formula & space group & system & functional & remark & result \\
\hline
gaseous SnMe2F2 & - & name: difluorodimethyltin & binary-encounter-Bethe (BEB) theory on G0W0 levels//ωB97X-D3(BJ) & not checked against measurements & total electron ionization cross section at 100 eV 11.6 Å²; total electron ionization cross section at 200 eV 9.60 Å²; total electron ionization cross section at 500 eV 5.85 Å²; total electron ionization cross section at 1000 eV 3.60 Å² \\
rutile GeO₂ & - & Os_{Ge} center, μ_tot(q = +2) = 0 μB, μ_tot(q = +1) = 1 μB & DFT (r2SCAN) & such barriers missed their lab check, and real ones can be far lower & classical thermal barrier for electron capture from the 1D configuration-coordinate model, starting charge state +2 0.91 eV; non-radiative electron-capture barrier by Marcus theory, starting from charge state +2 0.98 eV; classical hole trapping barrier from configuration-coordinate potential energy curves, defect charge +1 before capture 0.07 eV; hole capture barrier from Marcus theory (initial charge state +1) 0.07 eV \\
amorphous In-Ga mixed oxide with a molar In-to-Ga ratio of 1:5 & - & O atom (bonded to 2 In and 1 Ga at 1.80 to 2.18 Å), undefected host, quenched structure no. 8 & LAK on r²SCAN geometries & such values missed their lab check; a learned potential made the glass & oxygen-17 quadrupolar coupling C_Q 3.56 MHz \\
bare GaAs (110) substrate & - & N atom (bonded to 2 C and Zr; one of 2 alike) of intact adsorbed Zr(NMe2)4, adsorbed at a surface density of 0.74 × 10¹⁴ per cm² & HSE06 ΔSCF on r²SCAN+rVV10 geometries & its lab check passed, but had no case like this & N 1s core-level binding energy (CLBE, from the surface's pre-adsorption vacuum level, aligned to one measured peak) 403.20 eV \\
W2N & I41/amd & Bi on W's site & PBEsol on r²SCAN geometries & not checked against measurements; the host's order may not be its lowest & defect formation energy of dissolved Bi, chemical potentials fixed by bulk Bi and bulk W 3.87 eV \\
pristine Ni(111) & - & ordered monolayer of the carboxylic acid C12H24O3 (R-COOH → RCOO* + ½ H2, R = 11-hydroxyundecyl), 4.81 molecules/nm², 1 per cell & rev-vdW-DF2 & this kind of calculation missed its lab check; such changes were mostly too negative & ΔWF upon coating -2.23 eV \\
amorphous In-Zn mixed oxide with a molar In-to-Zn ratio of 1:2 & - & O atom (neighbours Zn at 1.94 Å (which has 4 O), Zn at 2.06 Å (4 O), Zn at 2.07 Å (4 O), In at 2.19 Å (5 O); 1.76 Å from the defect) at an O vacancy holding one H (charge +1; as H on metal; the missing O was bonded to 2 In and 2 Zn; nearest metals Zn at 1.9 Å, In at 2.0 Å, Zn at 2.3 Å, In at 2.4 Å and Zn at 3.3 Å) & DFT (r2SCAN) & not checked against measurements; a learned potential made the glass; without the cell's charged background, about 0.2 eV higher per unit of positive charge; with the core hole its sign may differ & O 1s binding energy shift without final-state effects, relative to the O average in the defect-free film 0.22 eV; initial-state O 1s core-level shift (CLS) from the same atom's binding energy in the pristine structure 0.41 eV \\
pristine Al(111) & - & ordered monolayer of the phosphonic acid C12H27O3P (R-PO(OH)2 → RPO3H* + ½ H2, R = dodecyl) & rev-vdW-DF2 & this kind of calculation missed its lab check & optimal packing density among 3.63, 4.15 and 4.84 (lowest energy per molecule) 3.63 molecules/nm² \\
near-interface H interstitial in the o-HfO₂(100)/a-SiO₂ stack & - & 0.9 Å into the amorphous SiO2 from interface 1, bonded to 1 O at charge +1, bonded to 1 Si at charge -1, Fermi level at the VBM of orthorhombic HfO2, against H2 molecules & hybrid DFT (HSE06) & one site in one model; the H stays a proton, with its electrons on the stack's own atoms; not checked against measurements & ΔE_f, charge state 0 2.05 eV \\
HfC & Fm3̄m & Mo in solid solution, chemical potentials bounded by the elemental phases or spontaneous vacancy formation, competing compounds not considered & optB86b-vdW on r²SCAN geometries & the same calculation in r2SCAN missed its lab check; this route is in doubt & activation energy for Hf-vacancy-mediated diffusion at equilibrium under Hf-rich conditions, referenced to the most stable site 13.34 eV; C-rich equilibrium activation enthalpy of diffusion via V_Hf, with its most stable site as the zero of energy 11.92 eV \\
shorted FeCAP made of (111)-oriented Pca21 Hf₀.₅Zr₀.₅O₂ and Ru(0001) electrodes & - & 6 cation planes thick, ordered alloy, hcp Ru strained to fit the film, abrupt single-domain model, polarization counted from cubic fluorite, with Sc in place of all the outermost cations and 1/2 O removed for each outermost cation at its top interface, polarized away from the top interface & LDA on r²SCAN+rVV10 geometries & not checked against measurements & E_⊥ in the film (normal to the film plane, negative if opposing P) -1.3 MV/cm \\
gaseous GeCl3(OtBu) & - & name: (tert-butoxy)trichlorogermane & binary-encounter-Bethe (BEB) theory on G0W0 levels//ωB97X-D3(BJ) & not checked against measurements & k_ion (Maxwellian electrons, k_BT = 2 eV) 3.5e-16 m³/s; k_ion (Maxwellian electrons, k_BT = 3 eV) 3.7e-15 m³/s; k_ion (Maxwellian electrons, k_BT = 5 eV) 2.9e-14 m³/s; k_ion (Maxwellian electrons, k_BT = 10 eV) 1.7e-13 m³/s \\